r2SCAN meta-GGA run on InTlBi₂ [I4̄2d] (remark: without LO-TO splitting) finished: highest Γ-point phonon frequency = 139 1/cm
SevenNet-l3i5+D3(BJ) (machine-learned potential) run on Ba₃In₃Ge₂SbO₁₄ [P321] (remark: without LO-TO splitting) finished: highest Γ-point phonon frequency = 748 1/cm